Calculated properties

Compound & Space group & Case & Functional & Remark & Result \\
\hline
Si & - & interstitial Ru atom (Ru$_\text{i}$), charge -1, spin 1/2, about D2d symmetry, nucleus: Si with 4 Si at 2.35 to 2.36 Å, 4.48 Å from the atom with the most spin, mean of 4 alike & PBEsol on HSE06 geometries & - & net spin on the atom (in its Voronoi cell) 0.003 electrons \\
4H-SiC & - & Mg–vacancy defect pair (MgSi–VC), 4H polytype, charge +1, spin 1/2, on the hexagonal site of Si and the quasi-cubic site of C, about C1 symmetry, nucleus: C with 4 Si at 1.88 to 1.89 Å, 2.91 Å from the atom with the most spin, the highest in isotropic coupling's size of 3 such & r2SCAN on HSE06 geometries & - & net spin on the atom (in its Voronoi cell) 0.055 electrons \\
β-Si$_3$N$_4$ & - & interstitial Fe atom (Fe$_\text{i}$), charge -2, spin 1, about Cs symmetry, nucleus: Fe with 4 Si at 2.29 to 2.42 Å and 3 N at 2.37 to 2.45 Å, part of the defect and with the most spin & PBEsol on HSE06 geometries & - & net spin on the atom (in its Voronoi cell) 2.096 electrons \\
monoclinic ZrO$_2$ & - & Fe atom occupying a Zr lattice site (FeZr), charge -1, spin 5/2, about C1 symmetry, nucleus: Zr with 7 O at 2.03 to 2.31 Å, 3.83 Å from the atom with the most spin & r2SCAN on HSE06 geometries & - & net spin on the atom (in its Voronoi cell) 0.012 electrons \\
sapphire (Al$_2$O$_3$) & - & Sn atom occupying an Al lattice site (SnAl), charge 0, spin 1/2, about C3 symmetry, nucleus: Sn with 6 O at 2.07 to 2.21 Å, part of the defect and with the most spin & r2SCAN on HSE06 geometries & this charge is never the stable one & net spin on the atom (in its Voronoi cell) 0.399 electrons \\
zircon-type HfSiO$_4$ & - & vacancy–vacancy defect pair (VO–VO), charge -3, spin 1/2, about C1 symmetry, nucleus: Hf with 6 O at 2.19 to 2.68 Å and 1 Hf at 3.06 Å, with the most spin & HSE06 & - & net spin on the atom (in its Voronoi cell) 0.436 electrons; net s spin on the atom (in its PAW sphere) 0.002 electrons; net p spin on the atom (in its PAW sphere) 0.004 electrons; net d spin on the atom (in its PAW sphere) 0.348 electrons \\
Ge & - & vacancy–F defect pair (V$_\text{Ge}$–F$_\text{i}$), at the measured lattice, charge -2, spin 1/2, about C1 symmetry, nucleus: Ge with 4 Ge at 2.45 to 2.49 Å, 7.57 Å from the atom with the most spin & PBEsol on HSE06 geometries & probably depends on the cell's size; sensitive to the k-mesh & net spin on the atom (in its Voronoi cell) 0.029 electrons \\
GaAs & - & interstitial C atom (C$_\text{i}$), charge 0, spin 1, about Cs symmetry, nucleus: Ga with 1 C at 1.97 Å and 3 As at 2.43 to 2.54 Å, 1.97 Å from the atom with the most spin, the lower in isotropic coupling's size of 2 such & DD-PBE0 on HSE06 geometries & - & net spin on the atom (in its Voronoi cell) 0.025 electrons \\
monoclinic HfO$_2$ & - & interstitial W atom (W$_\text{i}$), charge -3, spin 1/2, about C1 symmetry, nucleus: Hf with 7 O at 2.06 to 2.35 Å and 1 W at 2.73 Å, 2.73 Å from the atom with the most spin & r2SCAN on HSE06 geometries & this charge is never the stable one & net spin on the atom (in its Voronoi cell) 0.034 electrons \\
anatase TiO2 & I41/amd & Cu on Ti's site, charge +2, spin 5/2, about Cs symmetry, nucleus: Ti with 6 O at 1.83 to 2.32 Å, 3.33 Å from the atom with the most spin & DD-PBE0 on HSE06 geometries & a lower, rearranged state exists & net spin on the atom (in its Voronoi cell) -0.037 electrons \\
Si2N2O & Cmc21 & vacancy of N next to a vacancy of Si, charge 0, spin 1/2, about C1 symmetry, nucleus: Si with 2 O at 1.64 to 1.66 Å and 2 N at 1.76 to 1.80 Å, part of the defect, 3.3 Å from the atom with the most spin & HSE06 & - & net spin on the atom (in its Voronoi cell) -0.001 electrons \\
GaP & - & vacancy–vacancy defect pair (VGa–VP), charge +2, spin 1, about Cs symmetry, nucleus: Ga with 4 P at 2.35 to 2.37 Å, 2.35 Å from the atom with the most spin & r2SCAN on HSE06 geometries & - & net spin on the atom (in its Voronoi cell) 0.004 electrons \\
HfZrO4 & Pc & vacancy of Zr, polar orthorhombic phase, Hf and Zr in alternate (001) planes, charge -1, spin 1/2, about C1 symmetry, nucleus: Hf with 7 O at 2.02 to 2.24 Å, 4.57 Å from the atom with the most spin & HSE06 & the state is in doubt & net spin on the atom (in its Voronoi cell) 0.001 electrons \\
hexagonal La$_2$O$_3$ & P$\bar{3}$m1 & Al atom occupying a La lattice site (AlLa), charge -1, spin 1/2, about Cs symmetry, nucleus: La with 7 O at 2.37 to 2.83 Å, 3.9 Å from the atom with the most spin & r2SCAN on HSE06 geometries & the cell is far too small for this state & net spin on the atom (in its Voronoi cell) 0.056 electrons \\
zinc-blende SiGe & F-43m & B on Ge's site next to a vacancy of Si, an ordered alloy, charge -1, spin 1, about C3v symmetry, nucleus: Ge with 4 Si at 2.40 to 2.42 Å, 4.09 Å from the atom with the most spin, mean of 6 alike & DD-PBE0 on HSE06 geometries & the ground state is unsure & net spin on the atom (in its Voronoi cell) 0.032 electrons \\
alpha-quartz SiO2 & P3221 & Y on Si's site, charge +1, spin 1, about C1 symmetry, nucleus: Si with 4 O at 1.60 to 1.66 Å, 1.66 Å from the atom with the most spin & HSE06 & a lower, rearranged state exists & net spin on the atom (in its Voronoi cell) 0.003 electrons; net s spin on the atom (in its PAW sphere) -0.004 electrons; net p spin on the atom (in its PAW sphere) -0.006 electrons; net d spin on the atom (in its PAW sphere) 0.005 electrons \\